Simulation summary

Task: estimate the HSE06-D3//r2SCAN+rVV10 result for tBuCOOH adsorbed on α-cristobalite SiO2(101) with 4.9 single silanols per nm² (undissociated, 0.61 molecules/nm²) (remark: the same calculation in r2SCAN+rVV10 missed its lab check).
Answer: adsorption energy, defined as E(adsorbate/surface) − E(surface) − E(free adsorbate) -1.08 eV